Computed values

Q: What does r2SCAN0 give for Ba7Sr8VO4(O2)14 (space group P1) (remark: the magnetic order is undecided)?
A: The maximum atomic magnetic moment μ_max is 0.85 μ_B and the saturation magnetisation μ_0M_s is 0.02 T.